{"compound": "a-Si3N4 with an areal density of 4.3 per nm² for NH2 and 4.3 per nm² for NH", "system": "reaction N-H* + Ru(dmpd)2 → N-Ru(dmpd)* + Hdmpd (Ru(dmpd)2 = bis(2,4-dimethylpentadienyl)ruthenium), cell footprint 1.16 nm²", "method": "optB88-vdW//r2SCAN+rVV10", "remark": "not checked against measurements; its edge-sharing tetrahedra may be unusually reactive; one patch of a glass that a learned potential made; the slab has a lower form", "ΔE, separated reactants → adsorbed products [eV]": -0.46, "reaction energy to the fully separated products, referenced to the separated reactants [eV]": 1.06, "reaction energy from the separated reactants to the separated products, with the surface annealed [eV]": 0.92, "energy cost of desorbing the volatile by-product [eV]": 1.52}
{"compound": "adsorbed CHCCH on the Si-terminated (111) surface of CoSi2 at a preadsorbed Si coverage of 16.1 atoms nm⁻²", "system": "1.12 nm² of surface per periodic cell", "method": "r2SCAN+rVV10//rev-vdW-DF2", "remark": "the same calculation in rev-vdW-DF2 missed its lab check on clean surfaces", "formation energy referenced to gas-phase CH4 and H2 [eV]": 4.79, "shift in adsorption energy vs. the clean surface (positive if weaker) [eV]": 0.33}
{"compound": "Al(CH3CH(CH2)CH3)2Cl adsorbed on Al-terminated θ-CuAl2(001)", "method": "detailed balance with unit sticking on optB88-vdW//rev-vdW-DF2", "remark": "the same calculation in rev-vdW-DF2 missed its lab check on binding energies", "log10(k_d/s⁻¹) for desorption at 200 °C": 0.2, "log10(k_d/s⁻¹) for desorption at 300 °C": 3.4, "log10(k_d/s⁻¹) for desorption at 400 °C": 5.5}
{"compound": "gas-phase reaction YCl2 → YCl + Cl", "method": "a collision-limit estimate on r2SCAN-D4//PBE0-D3(BJ)", "remark": "not checked against measurements", "log10 of the upper limit to the high-pressure-limit rate constant (s⁻¹) at 200 °C": -40.2, "log10 of the upper limit to the high-pressure-limit rate constant (s⁻¹) at 300 °C": -30.5, "log10 of the upper limit to the high-pressure-limit rate constant (s⁻¹) at 400 °C": -23.7}
{"compound": "Ta(110) with a terrace F coverage of 0.8 nm⁻²", "system": "etch step *TaOF2 + *F → TaOF3(g) (the Ta is an adatom, and takes F from the terrace), simulation cell with a 1.23 nm² cross-section parallel to the surface", "method": "rev-vdW-DF2//r2SCAN+rVV10", "remark": "not checked against measurements; its electronic state is in doubt", "reaction energy to the separated products [eV]": 3.24, "ΔE_rxn (to adsorbed products) [eV]": 0.38, "energy of the desorbed gaseous product relative to its adsorbed state [eV]": 2.86}
{"compound": "AlRu", "space_group": "Pm-3m", "system": "vacancy-mediated Ag diffusion, on the Al sublattice, in a pair with one Al vacancy", "method": "PBEsol on r2SCAN geometries", "remark": "not checked against measurements; a structure wasn't relaxed in its final electronic state; a lower, disordered structure isn't counted; an upper bound; activation energies built on it missed their lab check", "migration barrier in all three dimensions [eV]": 3.58, "highest transition-state energy among the impurity hops, referenced to the ground-state impurity–vacancy complex [eV]": 0.90}
{"compound": "the reaction SiCl* → Cl* + Si* on Mo(321)", "method": "r2SCAN+rVV10//rev-vdW-DF2", "remark": "the same calculation in rev-vdW-DF2 missed its lab check; the saddle is mainly another motion than the bond's breaking; the top lies below the separated reactants or products", "E_TS − E_IS, with the adsorbed reactant as initial state [eV]": -0.01}
{"compound": "HfO4Zr", "space_group": "Pc", "system": "Sb dopant on a Hf site, polar orthorhombic phase, Hf and Zr in alternate (001) planes, charge -2, spin 1/2, about C1 symmetry, nucleus: O with 2 Zr at 2.04 to 2.18 Å and 1 Sb at 2.09 Å, 4.76 Å from the atom with the most spin", "method": "DD-PBE0 on HSE06 geometries", "remark": "this charge is never the stable one; a lower, rearranged state exists", "Fermi contact hyperfine coupling a_iso of ¹⁷O [MHz]": -14.4, "electron–nuclear dipolar coupling constant T for ¹⁷O (A∥ = A_iso + 2T) [MHz]": -1.46, "¹⁷O quadrupolar coupling constant C_Q [MHz]": -3.38, "integrated spin magnetization in the atom's Voronoi volume [electrons]": 0.011}
{"compound": "C on Se's site in free-standing monolayer WSe2 (2H) under 4% biaxial tension", "method": "r2SCAN+rVV10", "remark": "a lower bound, as the guest's own compounds aren't counted; not checked against measurements", "neutral-defect formation energy (tungsten-rich, C from graphite) [eV]": 2.51, "neutral-defect formation energy (selenium-rich, C from graphite) [eV]": 3.26}
{"compound": "Pca2_1 Hf0.5Zr0.5O2:Y with 6.25% Y on the cation sublattice and 1.56% compensating plus 1.56% uncompensated V_O on the O sublattice", "system": "cell relaxed to zero stress, single Hf15Zr15Y2O62 SQS, lowest-energy polarization inversion path found with no imposed uniformity, 32 f.u.", "method": "r2SCAN+rVV10", "V‡ per cation site [Å^3]": 33.77, "computed electronic band gap (at the transition state) [eV]": 1.57}
{"compound": "product-side complex on the gas-phase pathway from WCl5 + Si(NH2)3 to WCl4 + SiCl(NH2)3", "system": "triplet; second reactant: a molecular model of a K centre, which is a threefold Si with an unpaired electron; surface modeled: silicon nitride", "method": "PW6B95-D3(BJ)//ωB97X-D3(BJ)", "remark": "not checked against measurements; strong spin-orbit coupling is left out", "H(298 K) − ΣH(free reactants, 298 K) [kJ/mol]": -337.6}
{"compound": "the gas-phase reaction GaCl2(OtBu) → GaCl(OtBu) + Cl", "method": "ωB97M-V//PBE0-D3(BJ)", "remark": "not checked against measurements", "reaction enthalpy for bond cleavage at 298 K [kJ/mol]": 408.8, "Gibbs free energy of reaction at 298 K and 1 bar [kJ/mol]": 367, "Gibbs free energy of reaction at 500 K and 1 bar [kJ/mol]": 339, "Gibbs free energy of reaction at 700 K and 1 bar [kJ/mol]": 310}